Relaxed structures from a DFT study of interstitial H near the interface of SiO2 on 4H-SiC(11-20)

They can include metastable forms and reference structures, such as a clean host or a free molecule. Learned potentials proposed many of the starting structures, and made any amorphous part.

A periodic cell (C160H9O114Si212, charge +1), relaxed in HSE06:
495
Lattice="10.6618 10.0772 0 -10.6618 10.0772 0 0.455 0.5969 26.1351" pbc="T T T"
C -2.555 12.192 0.544
C 8.107 12.192 0.541
C -4.244 9.521 0.619
C 6.418 9.521 0.619
Si -7.86 10.23 0.63
Si 2.801 10.23 0.632
C -7.832 12.153 0.595
C 2.829 12.153 0.597
Si 4.574 5.188 0.734
C -6.109 7.077 0.667
C 4.553 7.077 0.668
Si -4.317 7.622 0.672
Si 6.345 7.621 0.673
Si -2.542 10.288 0.729
Si 8.12 10.288 0.727
Si 4.575 15.266 0.733
Si 1.028 2.636 0.775
C 0.938 4.532 0.792
C -4.324 4.597 0.835
Si -0.736 5.354 0.8
C -0.609 7.222 0.753
C -9.581 9.514 0.759
C 1.081 9.514 0.76
Si 1.027 12.713 0.778
Si -4.328 12.804 0.782
Si 6.334 12.804 0.779
C 0.937 14.608 0.794
C -4.323 14.673 0.837
Si -0.737 15.431 0.802
C -0.609 17.299 0.753
Si 1.177 7.671 0.902
Si 1.177 17.748 0.901
Si -1.637 2.729 2.143
Si -1.639 12.806 2.147
Si 0.129 0.172 2.229
C -3.388 7.109 2.231
C 7.274 7.108 2.232
Si -1.612 7.772 2.241
C -6.985 9.616 2.203
C 3.676 9.616 2.205
C -1.645 9.659 2.242
C 9.018 9.659 2.24
Si -5.211 10.226 2.166
Si 0.128 10.248 2.231
Si 5.451 10.225 2.165
Si -6.961 12.744 2.191
Si 3.701 12.744 2.189
Si -1.612 17.849 2.241
C 0.123 2.055 2.268
C -1.631 4.62 2.281
C 3.687 4.551 2.252
Si -3.407 5.226 2.318
Si 1.915 5.161 2.297
Si -6.94 7.714 2.254
Si 3.722 7.712 2.255
C -5.197 12.113 2.268
C 0.122 12.132 2.273
C 5.464 12.113 2.266
C 3.687 14.628 2.252
C -1.632 14.697 2.283
Si 1.915 15.24 2.297
Si -3.409 15.302 2.321
C 1.988 7.032 2.384
C 1.988 17.109 2.383
C -4.302 9.617 3.731
C 6.36 9.617 3.73
C -7.865 12.136 3.745
C 2.796 12.136 3.746
C -2.525 12.166 3.73
C 8.138 12.166 3.726
Si 1.017 2.68 3.796
C -4.309 4.573 3.821
C 1.02 4.562 3.826
Si -0.746 5.215 3.811
Si 4.581 5.199 3.787
C -6.045 7.101 3.78
C -0.742 7.116 3.791
C 4.616 7.1 3.781
Si -4.278 7.734 3.768
Si 1.039 7.719 3.829
Si 6.383 7.732 3.769
C -9.631 9.61 3.769
C 1.031 9.61 3.773
Si -7.859 10.245 3.75
Si 2.803 10.243 3.751
Si -2.533 10.273 3.765
Si 8.131 10.273 3.763
Si -4.309 12.759 3.788
Si 1.015 12.758 3.798
Si 6.357 12.76 3.781
C -4.31 14.649 3.823
C 1.02 14.639 3.828
Si -0.748 15.292 3.813
Si 4.583 15.28 3.782
C -0.742 17.192 3.791
Si 1.039 17.798 3.828
Si 0.137 0.168 5.309
C 0.133 2.058 5.328
Si -1.636 2.694 5.289
C -1.638 4.581 5.335
C 3.69 4.574 5.322
Si -3.411 5.212 5.334
Si 1.917 5.203 5.342
C -3.403 7.107 5.314
C 7.258 7.104 5.314
Si -6.959 7.728 5.307
Si -1.633 7.735 5.319
Si 3.704 7.721 5.309
C -6.97 9.615 5.295
C -1.645 9.627 5.306
C 3.693 9.614 5.297
C 9.017 9.625 5.303
Si -5.196 10.246 5.285
Si 0.135 10.245 5.311
Si 5.47 10.243 5.283
C -5.196 12.137 5.32
C 0.133 12.136 5.336
C 5.468 12.137 5.317
Si -6.975 12.76 5.293
Si -1.645 12.772 5.296
Si 3.694 12.765 5.279
C -1.64 14.658 5.338
C 3.691 14.653 5.321
Si -3.417 15.285 5.34
Si 1.917 15.285 5.339
Si -1.634 17.812 5.318
C 1.927 7.101 5.355
C 1.927 17.178 5.354
C -6.072 7.107 6.843
C 4.59 7.099 6.844
Si -4.296 7.732 6.843
Si 6.364 7.725 6.843
C -4.308 9.618 6.833
C 6.355 9.616 6.831
Si -7.862 10.246 6.835
Si 2.806 10.237 6.834
Si 8.134 10.249 6.838
Si -2.534 10.251 6.841
C -7.865 12.139 6.834
C -2.534 12.144 6.841
C 2.81 12.147 6.844
C 8.138 12.143 6.834
Si 6.375 12.768 6.835
Si 4.592 15.299 6.84
Si 1.021 2.686 6.862
C -4.302 4.578 6.866
C 1.026 4.575 6.874
Si -0.746 5.211 6.862
Si 4.581 5.203 6.855
C -0.743 7.109 6.857
Si 1.033 7.727 6.872
C -9.638 9.616 6.852
C 1.025 9.623 6.857
Si -4.314 12.764 6.856
Si 1.014 12.777 6.86
C -4.307 14.653 6.87
C 1.025 14.656 6.876
Si -0.753 15.291 6.863
C -0.744 17.185 6.857
Si 1.032 17.806 6.87
Si 3.797 12.821 8.295
C 0.13 2.066 8.405
Si -1.641 2.691 8.381
C -1.637 4.579 8.391
C 3.691 4.574 8.392
Si -3.408 5.213 8.393
Si 1.917 5.204 8.405
C -3.408 7.106 8.38
C 1.922 7.103 8.403
C 7.253 7.104 8.381
Si -6.964 7.729 8.374
Si -1.634 7.729 8.387
Si 3.7 7.712 8.375
C -6.977 9.614 8.376
C -1.648 9.62 8.383
C 3.69 9.61 8.381
C 9.016 9.62 8.379
Si -5.201 10.247 8.375
Si 0.124 10.242 8.394
Si 5.47 10.234 8.373
C -5.204 12.141 8.394
C 0.128 12.148 8.422
C 5.495 12.135 8.387
Si -6.981 12.762 8.374
Si -1.661 12.771 8.385
C -1.641 14.657 8.394
C 3.7 14.665 8.39
Si -3.418 15.286 8.397
Si 1.912 15.288 8.402
C 1.923 17.178 8.403
Si -1.636 17.809 8.386
Si 0.132 20.327 8.388
H 2.272 12.009 8.874
Si 1.014 2.689 9.949
C -4.298 4.579 9.93
C 1.03 4.577 9.943
Si -0.744 5.207 9.921
Si 4.584 5.199 9.927
C -6.068 7.103 9.898
C -0.741 7.102 9.921
C 4.594 7.094 9.901
Si -4.292 7.732 9.913
Si 1.028 7.715 9.935
Si 6.369 7.723 9.913
C -9.649 9.623 9.929
C -4.317 9.619 9.916
C 1.009 9.614 9.938
C 6.349 9.617 9.914
Si -7.871 10.244 9.915
Si -2.543 10.248 9.918
Si 2.796 10.159 9.938
Si 8.128 10.247 9.915
C -7.875 12.136 9.902
C -2.546 12.143 9.925
C 2.746 12.088 9.873
C 8.126 12.142 9.921
Si -4.324 12.764 9.937
Si 6.364 12.771 9.934
C -4.303 14.653 9.935
Si -0.76 15.297 9.924
Si 4.598 15.297 9.924
C -0.739 17.185 9.92
Si 1.032 17.811 9.932
Si 0.909 12.804 10.009
C 1.024 14.661 9.95
C -3.382 7.105 11.439
C 7.28 7.106 11.441
Si -6.958 7.719 11.427
Si 3.707 7.693 11.433
C 9.006 9.623 11.449
Si 5.446 10.244 11.447
Si -6.997 12.756 11.434
Si 3.678 12.783 11.429
C 3.689 14.642 11.441
C 0.11 2.081 11.509
Si -1.656 2.692 11.46
C -1.628 4.579 11.452
C 3.695 4.562 11.461
Si -3.401 5.211 11.462
Si 1.928 5.205 11.479
C 1.929 7.101 11.462
Si -1.613 7.733 11.458
C -6.986 9.605 11.452
C -1.661 9.621 11.453
C 3.684 9.588 11.464
Si 0.11 10.248 11.481
Si -5.222 10.253 11.452
C -5.22 12.144 11.479
C 5.429 12.142 11.452
C 0.082 12.153 11.539
Si -1.689 12.771 11.474
C -1.634 14.658 11.456
Si -3.412 15.286 11.466
Si 1.923 15.3 11.483
C 1.929 17.185 11.459
Si -1.612 17.815 11.459
Si 0.12 20.337 11.471
C -6.015 7.034 12.891
C 4.651 7.032 12.901
C -7.932 12.112 12.91
C 2.724 12.112 12.864
C -4.289 4.57 13.006
C 1.079 4.622 13.048
Si -0.713 5.231 12.966
Si 4.594 5.155 13.008
C -0.709 7.114 12.998
Si -4.28 7.739 12.95
Si 1.072 7.74 13.013
Si 6.383 7.739 12.952
C -4.363 9.629 12.983
C 0.995 9.62 13.007
C 6.302 9.632 12.978
Si -7.9 10.234 12.986
Si -2.585 10.225 12.987
Si 2.76 10.226 12.986
Si 8.082 10.228 12.98
C -2.589 12.123 13.001
C 8.074 12.125 12.982
Si -4.342 12.764 13.039
Si 6.324 12.767 13.026
C -4.287 14.647 13.018
C 1.076 14.701 13.046
Si 4.597 15.238 13
Si -0.719 15.313 12.969
C -0.709 17.193 12.998
Si 1.072 17.826 13.011
C 0.996 19.699 13.003
Si 1.013 2.724 13.061
Si 1.006 12.807 13.072
Si -1.693 2.733 14.434
Si -6.805 7.684 14.392
Si 3.856 7.684 14.395
Si -7.1 12.673 14.435
Si 3.563 12.674 14.4
Si -1.689 12.812 14.444
C -1.632 4.612 14.467
Si -3.381 5.301 14.489
C -3.405 7.16 14.496
C 2.075 7.209 14.53
C 7.259 7.165 14.498
Si -1.645 7.7 14.522
C -6.952 9.525 14.48
C 3.707 9.529 14.481
C -1.678 9.558 14.463
C 8.984 9.56 14.459
Si 0.03 10.218 14.512
Si 10.692 10.22 14.504
C 5.345 12.118 14.544
C -1.63 14.691 14.473
Si -3.382 15.382 14.495
C 2.074 17.287 14.527
Si -1.643 17.782 14.522
C 0.052 2.04 14.585
C 3.72 4.498 14.587
Si 1.99 5.328 14.596
Si -5.223 10.223 14.573
Si 5.439 10.222 14.566
C -5.313 12.12 14.564
C 0.061 12.118 14.597
C 3.716 14.572 14.572
Si 1.988 15.41 14.594
H -2.172 9.932 15.367
H 8.491 9.938 15.362
H 2.838 12.142 15.569
H -7.796 12.162 15.631
O -5.905 7.266 15.723
O 4.758 7.277 15.728
O -4.241 4.997 15.841
O 0.954 5.061 15.817
O -0.966 6.923 15.84
O -7.607 9.48 15.787
O -4.466 9.468 15.821
O 3.053 9.484 15.785
O 6.197 9.475 15.816
O 5.448 12.76 15.843
O 0.957 15.137 15.815
O -0.962 17.003 15.84
O 0.558 19.543 15.85
Si -0.651 5.315 15.905
O 0.558 9.465 15.856
O -5.19 12.77 15.857
O -4.237 15.089 15.852
Si -0.648 15.397 15.908
O 0.322 2.44 15.97
Si -4.372 7.824 15.97
Si 6.292 7.83 15.97
Si 1.782 8.411 15.961
O -2.205 12.421 15.964
O 8.445 12.421 15.952
O 0.333 12.515 15.979
Si -5.677 14.356 15.989
Si 4.979 14.351 15.979
Si 1.781 18.49 15.958
Si -0.986 2.811 16.932
Si -0.974 12.892 16.941
O -1.07 4.429 17.203
O -1.06 14.51 17.208
O 1.663 7.622 17.35
O 1.658 17.698 17.346
O 4.356 4.598 17.424
O -3.73 7.497 17.424
O 6.934 7.507 17.424
O 4.351 14.667 17.415
O -0.982 2.079 18.332
O -0.967 12.162 18.341
Si -3.511 8.124 18.918
Si 7.152 8.128 18.92
Si 1.714 17.88 18.949
Si 1.715 7.803 18.953
O -2.071 8.874 18.98
O 8.592 8.879 18.982
Si -6.121 14.358 18.99
Si 4.537 14.355 18.983
O -4.823 9.048 19.146
O -7.376 8.054 19.227
O 3.287 8.053 19.233
O 5.84 9.05 19.15
O 0.606 8.919 19.344
O -6.669 12.895 19.295
O 3.981 12.895 19.291
O 0.607 18.996 19.343
O -4.56 14.41 19.371
O 6.098 14.402 19.364
O -6.946 10.444 19.63
O 3.715 10.443 19.627
O 1.384 6.482 19.835
O 1.385 16.559 19.832
Si -1.347 2.127 19.903
O 3.723 5.329 19.876
Si -6.267 9.029 19.863
Si 4.395 9.03 19.867
Si -1.346 12.205 19.909
O 3.724 15.408 19.867
Si -0.844 9.216 20.003
Si -0.841 19.296 20.003
O -3.476 7.082 20.141
O 7.189 7.082 20.141
O -2.894 12.556 20.132
O 7.766 12.552 20.135
O 1.716 1.999 20.27
Si -7.357 11.829 20.261
Si 3.301 11.827 20.259
O 1.711 12.068 20.273
O -0.991 10.748 20.452
O 9.676 10.751 20.45
Si -3.789 13.785 20.649
Si 6.87 13.782 20.646
O -0.49 3.212 20.728
O -0.491 13.286 20.742
Si 2.454 5.715 20.789
Si 2.456 15.79 20.784
Si 0.99 2.992 21.315
O -2.932 4.877 21.327
Si 0.992 13.066 21.319
O -2.929 14.955 21.332
O 1.74 4.415 21.403
O -0.938 8.427 21.399
O -6.077 8.654 21.421
O 4.585 8.659 21.425
O 1.746 14.487 21.397
O -0.937 18.506 21.4
Si -3.492 6.361 21.587
Si -3.491 16.44 21.588
O -6.93 11.868 21.814
O 3.731 11.867 21.811
O -4.839 13.317 21.759
O 5.819 13.319 21.757
O 3.016 6.619 22.014
O 3.018 16.691 22.01
O -5.007 6.373 22.166
O 5.655 6.376 22.165
Si -6.26 7.372 22.387
Si 4.402 7.375 22.389
O -2.554 7.016 22.727
Si -5.65 12.292 22.68
Si 5.01 12.292 22.679
O -2.554 17.095 22.728
O 1.011 2.322 22.797
Si -1.672 8.362 22.827
O 1.017 12.398 22.802
Si -1.672 18.441 22.827
O -4.75 11.012 23.014
O 5.911 11.015 23.014
O -2.666 9.584 23.157
O 7.995 9.586 23.156
O -6.27 7.886 23.915
O 4.395 7.887 23.917
Si -3.462 10.744 23.947
Si 7.2 10.746 23.947
O -0.531 8.282 23.979
O -2.572 12.101 23.965
O 8.091 12.102 23.963
O -6.119 12.989 24.048
O 4.538 12.99 24.046
O -0.531 18.358 23.979
O -0.614 3.777 24.08
O -0.616 13.852 24.081
Si 0.864 3.139 24.18
Si 0.863 13.216 24.183
O 2.229 4.023 24.367
O 2.226 14.102 24.371
O -3.063 4.556 24.465
O -3.063 14.633 24.467
Si -2.008 3.304 24.774
Si -2.01 13.38 24.775
Si 3.646 3.666 25.136
Si 3.644 13.744 25.136
Si -6.703 8.345 25.387
Si 3.96 8.345 25.389
Si -0.357 8.977 25.419
O -4.175 10.473 25.406
O 6.487 10.474 25.405
Si -0.357 19.053 25.419
Si -2.889 5.789 25.529
O -3.211 7.408 25.486
O 7.452 7.407 25.487
O -6.789 9.981 25.498
O 3.874 9.982 25.5
O -1.508 10.108 25.55
O 9.153 10.108 25.549
Si -2.889 15.865 25.531
O 0.771 2.45 25.647
O 4.323 5.09 25.555
O 0.969 9.95 25.555
O 4.322 15.167 25.555
O 0.97 20.026 25.553
O -1.282 5.646 25.706
O 2.475 7.741 25.723
O 0.769 12.527 25.651
O -1.282 15.721 25.708
O 2.475 17.817 25.723
H -4.644 12.963 25.753
H 6.016 12.964 25.751
H 1.917 5.527 26.056
H 1.915 15.604 26.058

A periodic cell (C160H9O114Si212, net moment 1 μB), relaxed in HSE06:
495
Lattice="10.6618 10.0772 0 -10.6618 10.0772 0 0.455 0.5969 26.1351" pbc="T T T"
C -2.558 12.19 0.543
C 8.104 12.19 0.543
C -4.246 9.519 0.621
C 6.416 9.519 0.621
Si -7.862 10.228 0.633
Si 2.8 10.227 0.633
C -7.835 12.151 0.596
C 2.827 12.151 0.595
Si 4.572 5.186 0.737
C -6.112 7.075 0.668
C 4.55 7.074 0.668
Si -4.319 7.619 0.675
Si 6.343 7.619 0.676
Si -2.545 10.286 0.73
Si 8.117 10.286 0.731
Si 4.572 15.264 0.736
Si 1.024 2.634 0.779
C 0.935 4.529 0.793
C -4.326 4.595 0.837
Si -0.739 5.351 0.804
C -0.611 7.22 0.753
C -9.584 9.512 0.76
C 1.078 9.512 0.758
Si 1.025 12.711 0.778
Si -4.331 12.802 0.784
Si 6.331 12.802 0.784
C 0.935 14.607 0.793
C -4.326 14.672 0.838
Si -0.739 15.428 0.804
C -0.611 17.297 0.753
Si 1.175 7.668 0.903
Si 1.175 17.746 0.903
Si -1.641 2.727 2.149
Si -1.641 12.804 2.149
Si 0.127 0.169 2.232
C -3.39 7.106 2.232
C 7.272 7.106 2.232
Si -1.614 7.77 2.244
C -6.988 9.614 2.203
C 3.674 9.614 2.203
C -1.647 9.657 2.24
C 9.015 9.656 2.241
Si -5.214 10.223 2.168
Si 0.127 10.246 2.23
Si 5.449 10.223 2.169
Si -6.964 12.742 2.194
Si 3.698 12.742 2.192
Si -1.614 17.847 2.244
C 0.12 2.053 2.269
C 3.685 4.548 2.252
C -1.634 4.618 2.283
Si -3.41 5.223 2.323
Si 1.912 5.159 2.3
Si -6.942 7.711 2.257
Si 3.72 7.71 2.258
C -5.201 12.111 2.268
C 0.12 12.13 2.268
C 5.461 12.111 2.268
C 3.685 14.626 2.252
C -1.634 14.695 2.283
Si 1.913 15.236 2.299
Si -3.411 15.3 2.324
C 1.985 7.029 2.382
C 1.985 17.107 2.383
C -4.306 9.614 3.73
C 6.357 9.614 3.73
C -7.869 12.133 3.745
C 2.793 12.134 3.744
C -2.529 12.163 3.727
C 8.134 12.163 3.727
Si 1.012 2.677 3.8
C -4.312 4.57 3.823
C 1.017 4.558 3.826
Si -0.749 5.211 3.816
Si 4.579 5.197 3.79
C -6.047 7.098 3.78
C -0.744 7.113 3.791
C 4.614 7.097 3.781
Si -4.281 7.731 3.772
Si 1.038 7.717 3.831
Si 6.38 7.73 3.772
C -9.634 9.607 3.769
C 1.028 9.607 3.766
Si -7.861 10.242 3.753
Si 2.801 10.241 3.755
Si -2.536 10.271 3.766
Si 8.127 10.271 3.766
Si -4.311 12.757 3.79
Si 1.013 12.755 3.799
Si 6.352 12.757 3.789
C -4.313 14.647 3.823
C 1.017 14.636 3.827
Si -0.75 15.289 3.816
Si 4.58 15.276 3.788
C -0.744 17.19 3.791
Si 1.037 17.795 3.831
Si 0.134 0.166 5.311
C 0.128 2.056 5.329
Si -1.645 2.691 5.296
C -1.643 4.577 5.337
C 3.688 4.569 5.322
Si -3.417 5.207 5.342
Si 1.916 5.199 5.343
C -3.406 7.103 5.314
C 7.256 7.103 5.314
Si -6.96 7.723 5.311
Si -1.636 7.732 5.321
Si 3.701 7.722 5.312
C -6.972 9.612 5.295
C -1.651 9.623 5.303
C 3.689 9.611 5.295
C 9.015 9.624 5.303
Si -5.198 10.242 5.288
Si 0.13 10.241 5.306
Si 5.463 10.242 5.288
C -5.199 12.134 5.319
C 0.126 12.133 5.327
C 5.464 12.135 5.319
Si -6.977 12.757 5.295
Si -1.646 12.769 5.296
Si 3.689 12.763 5.287
C -1.643 14.656 5.337
C 3.689 14.652 5.321
Si -3.418 15.284 5.342
Si 1.915 15.281 5.342
Si -1.636 17.81 5.321
C 1.926 7.093 5.351
C 1.925 17.176 5.352
C -6.074 7.101 6.843
C 4.589 7.095 6.841
Si -4.3 7.727 6.845
Si 6.361 7.726 6.844
C -4.309 9.615 6.832
C 1.012 9.597 6.834
C 6.355 9.615 6.83
Si -7.863 10.243 6.837
Si -2.533 10.248 6.843
Si 2.792 10.239 6.847
Si 8.129 10.249 6.841
C -7.867 12.137 6.834
C -2.537 12.143 6.838
C 2.798 12.148 6.829
C 8.126 12.142 6.838
Si 1.018 2.684 6.864
C -4.307 4.575 6.869
C 1.024 4.572 6.874
Si -0.751 5.206 6.865
Si 4.58 5.202 6.855
C -0.747 7.101 6.855
Si 1.029 7.716 6.868
C -9.64 9.615 6.851
Si -4.314 12.762 6.856
Si 1.014 12.773 6.858
Si 6.351 12.762 6.856
C -4.308 14.651 6.869
C 1.023 14.657 6.873
Si -0.752 15.289 6.864
Si 4.582 15.285 6.855
C -0.745 17.184 6.855
Si 1.031 17.804 6.871
C 0.126 2.064 8.405
Si -1.649 2.688 8.384
C -1.64 4.575 8.392
C 3.691 4.572 8.39
Si -3.414 5.208 8.397
Si 1.917 5.204 8.405
C -3.409 7.103 8.38
C 1.922 7.099 8.4
C 7.252 7.104 8.38
Si -6.964 7.725 8.375
Si -1.635 7.729 8.387
Si 3.701 7.714 8.375
C -6.976 9.613 8.375
C -1.646 9.618 8.379
C 3.704 9.595 8.375
C 9.015 9.619 8.379
Si -5.201 10.245 8.375
Si 0.142 10.244 8.389
Si 5.466 10.242 8.375
H 1.906 11.045 8.385
C -5.203 12.139 8.393
C 5.461 12.139 8.393
C 0.12 12.152 8.406
Si -6.981 12.761 8.374
Si -1.658 12.771 8.384
Si 3.69 12.772 8.374
C -1.642 14.658 8.392
C 3.693 14.657 8.39
Si -3.416 15.287 8.397
Si 1.917 15.286 8.405
C 1.922 17.181 8.4
Si -1.636 17.807 8.387
Si 0.129 20.326 8.389
Si 1.013 2.688 9.949
C -4.301 4.576 9.933
C 1.029 4.575 9.942
Si -0.745 5.207 9.921
Si 4.586 5.201 9.926
C -6.068 7.099 9.898
C -0.739 7.1 9.918
C 4.595 7.093 9.899
Si -4.294 7.728 9.912
Si 1.032 7.721 9.934
Si 6.367 7.727 9.912
C -9.648 9.622 9.929
C -4.315 9.617 9.914
C 1.004 9.604 9.946
C 6.349 9.617 9.915
Si -7.871 10.242 9.914
Si -2.538 10.247 9.914
Si 2.785 10.237 9.904
Si 8.124 10.247 9.915
C -7.875 12.134 9.9
C -2.544 12.142 9.922
C 2.79 12.145 9.906
C 8.12 12.142 9.922
Si -4.319 12.764 9.935
Si 6.345 12.764 9.936
C -4.301 14.652 9.933
C 1.029 14.66 9.944
Si -0.746 15.289 9.921
Si 4.587 15.284 9.926
C -0.738 17.183 9.918
Si 1.033 17.808 9.931
Si 1.009 12.777 9.956
C -3.38 7.105 11.438
C 7.283 7.105 11.438
Si -6.956 7.715 11.425
Si 3.705 7.713 11.425
C -1.657 9.623 11.45
C 3.678 9.603 11.45
C 9.008 9.623 11.449
Si -5.219 10.252 11.449
Si 5.441 10.251 11.449
Si -6.994 12.756 11.43
Si 3.673 12.762 11.439
C 0.11 2.081 11.508
Si -1.659 2.691 11.459
C -1.628 4.578 11.452
C 3.697 4.56 11.458
Si -3.404 5.208 11.462
Si 1.931 5.208 11.475
C 1.933 7.1 11.459
Si -1.61 7.735 11.454
C -6.983 9.604 11.45
Si 0.117 10.256 11.475
C -5.218 12.144 11.476
C 5.445 12.144 11.477
C 0.109 12.158 11.511
Si -1.661 12.769 11.459
C 3.697 14.643 11.459
C -1.628 14.657 11.451
Si -3.404 15.285 11.461
Si 1.931 15.291 11.476
C 1.932 17.183 11.457
Si -1.61 17.814 11.455
Si 0.12 20.336 11.469
C -6.009 7.038 12.894
C 4.652 7.036 12.893
Si -4.277 7.742 12.947
Si 6.385 7.741 12.947
C -7.929 12.112 12.907
C 2.733 12.113 12.909
C -4.283 4.572 13.014
C 1.081 4.622 13.045
Si -0.711 5.232 12.963
Si 4.598 5.159 13
C -0.705 7.115 12.995
Si 1.076 7.745 13.007
C -4.358 9.632 12.98
C 0.999 9.622 13.006
C 6.304 9.632 12.98
Si -7.897 10.234 12.983
Si -2.58 10.228 12.98
Si 2.766 10.233 12.982
Si 8.083 10.228 12.979
C -2.579 12.126 12.989
C 8.084 12.125 12.989
Si -4.333 12.765 13.031
Si 6.33 12.765 13.032
C -4.283 14.648 13.013
C 1.081 14.701 13.045
Si 4.6 15.239 13.002
Si -0.711 15.31 12.963
C -0.705 17.192 12.995
Si 1.075 17.823 13.007
C 0.999 19.699 13.002
Si 1.016 2.724 13.058
Si 1.015 12.803 13.06
Si -1.685 2.734 14.434
Si -6.801 7.687 14.39
Si 3.861 7.686 14.389
Si -7.093 12.675 14.427
Si 3.569 12.675 14.429
Si -1.685 12.812 14.435
C -1.626 4.614 14.469
Si -3.376 5.305 14.489
C -3.399 7.165 14.494
C 2.078 7.211 14.526
C 7.262 7.165 14.494
Si -1.64 7.704 14.517
C -6.948 9.528 14.479
C 3.714 9.528 14.478
C -1.675 9.56 14.459
C 8.987 9.56 14.457
Si 0.034 10.221 14.504
Si 10.696 10.221 14.501
C -1.626 14.691 14.469
Si -3.377 15.382 14.489
C 2.078 17.288 14.526
Si -1.64 17.781 14.517
C 0.059 2.041 14.586
C 3.724 4.5 14.582
Si 1.994 5.331 14.59
Si -5.218 10.226 14.568
Si 5.444 10.225 14.568
C -5.306 12.122 14.557
C 0.059 12.119 14.588
C 5.356 12.122 14.558
C 3.725 14.578 14.582
Si 1.994 15.408 14.591
H -2.168 9.935 15.362
H 8.494 9.936 15.361
H -7.786 12.164 15.626
H 2.878 12.165 15.629
O -5.901 7.274 15.725
O 4.76 7.274 15.725
O -4.232 5.013 15.849
O 0.961 5.065 15.816
O -0.961 6.926 15.839
O -7.605 9.485 15.785
O -4.462 9.473 15.82
O 3.057 9.485 15.784
O 6.2 9.473 15.82
O -4.232 15.09 15.849
O 0.961 15.143 15.816
O -0.961 17.004 15.839
Si -0.644 5.32 15.901
O 0.56 9.468 15.854
O -5.187 12.772 15.852
O 5.476 12.772 15.852
Si -0.645 15.397 15.901
O 0.56 19.545 15.85
O 0.335 2.441 15.972
Si -4.367 7.829 15.964
Si 6.294 7.829 15.964
Si 1.785 8.415 15.952
O -2.205 12.424 15.957
O 8.457 12.424 15.957
O 0.334 12.519 15.974
Si -5.672 14.359 15.98
Si 4.99 14.359 15.98
Si 1.785 18.492 15.952
Si -0.973 2.817 16.93
Si -0.974 12.895 16.931
O -1.057 4.434 17.204
O -1.058 14.513 17.205
O 1.666 7.628 17.346
O 1.664 17.706 17.346
O 4.362 4.598 17.419
O -3.728 7.505 17.423
O 6.933 7.505 17.423
O 4.362 14.674 17.419
O -0.969 2.088 18.334
O -0.971 12.165 18.334
Si 1.716 7.805 18.946
Si -3.509 8.127 18.915
Si 7.152 8.127 18.916
Si 1.716 17.883 18.946
O -2.07 8.879 18.984
O 8.591 8.879 18.984
Si -6.118 14.36 18.983
Si 4.544 14.36 18.984
O -7.375 8.055 19.235
O 3.287 8.055 19.235
O -4.82 9.05 19.152
O 5.842 9.05 19.153
O 0.608 8.92 19.345
O -6.671 12.899 19.296
O 3.994 12.897 19.295
O 0.608 18.998 19.345
O -4.559 14.408 19.37
O 6.103 14.41 19.371
O -6.943 10.447 19.628
O 3.716 10.446 19.629
O 1.386 6.483 19.829
O 1.385 16.561 19.828
Si -1.342 2.132 19.9
O 3.727 5.332 19.87
Si -6.266 9.032 19.866
Si 4.396 9.032 19.866
Si -1.343 12.209 19.901
O 3.725 15.408 19.87
Si -0.841 9.22 20.002
Si -0.841 19.298 20.003
O -3.472 7.081 20.137
O 7.189 7.081 20.137
O -2.891 12.556 20.134
O 7.772 12.558 20.132
O 1.716 1.998 20.271
Si -7.356 11.831 20.259
Si 3.306 11.831 20.259
O 1.717 12.078 20.27
O -0.984 10.754 20.448
O 9.677 10.754 20.448
Si -3.788 13.784 20.649
Si 6.874 13.785 20.648
O -0.488 3.214 20.732
O -0.488 13.292 20.733
Si 2.457 5.717 20.782
Si 2.456 15.795 20.782
Si 0.993 2.993 21.316
O -2.93 4.879 21.333
Si 0.992 13.071 21.316
O -2.93 14.956 21.333
O 1.746 4.415 21.398
O -0.935 8.434 21.401
O -6.078 8.662 21.425
O 4.584 8.661 21.425
O 1.744 14.494 21.399
O -0.935 18.512 21.401
Si -3.491 6.364 21.585
Si -3.491 16.441 21.585
O -6.929 11.868 21.812
O 3.733 11.869 21.812
O -4.838 13.316 21.759
O 5.825 13.315 21.758
O 3.017 6.619 22.009
O 3.017 16.697 22.008
O -5.007 6.378 22.162
O 5.655 6.378 22.162
Si -6.26 7.377 22.387
Si 4.401 7.376 22.388
O -2.554 7.021 22.724
Si -5.65 12.292 22.681
Si 5.012 12.293 22.681
O -2.554 17.098 22.723
O 1.014 2.325 22.798
Si -1.673 8.366 22.827
O 1.014 12.402 22.797
Si -1.673 18.444 22.827
O -4.752 11.013 23.015
O 5.91 11.013 23.016
O -2.667 9.588 23.154
O 7.994 9.588 23.155
O -6.271 7.886 23.916
O 4.391 7.885 23.917
Si -3.462 10.746 23.949
Si 7.2 10.746 23.95
O -0.533 8.282 23.979
O -2.574 12.103 23.963
O 8.088 12.103 23.963
O -6.123 12.992 24.046
O 4.539 12.992 24.045
O -0.533 18.36 23.98
O -0.617 3.774 24.079
O -0.618 13.851 24.078
Si 0.862 3.14 24.182
Si 0.862 13.217 24.181
O 2.228 4.024 24.366
O 2.227 14.101 24.366
O -3.064 4.556 24.466
O -3.064 14.634 24.466
Si -2.011 3.303 24.778
Si -2.011 13.381 24.778
Si 3.643 3.665 25.139
Si 3.643 13.743 25.139
Si -6.704 8.344 25.391
Si 3.958 8.344 25.391
Si -0.36 8.975 25.421
O -4.177 10.472 25.405
O 6.485 10.472 25.406
Si -0.36 19.052 25.422
Si -2.891 5.787 25.534
O -3.213 7.406 25.487
O 7.449 7.405 25.487
O -6.791 9.98 25.498
O 3.871 9.98 25.498
O -1.513 10.107 25.548
O 9.149 10.107 25.548
Si -2.891 15.864 25.534
O 0.769 2.45 25.647
O 4.322 5.089 25.555
O 0.966 9.949 25.552
O 0.769 12.527 25.647
O 4.321 15.167 25.554
O 0.965 20.026 25.553
O -1.283 5.643 25.707
O 2.471 7.74 25.721
O -1.284 15.72 25.707
O 2.471 17.817 25.721
H -4.647 12.965 25.753
H 6.016 12.965 25.752
H 1.914 5.526 26.058
H 1.914 15.603 26.057
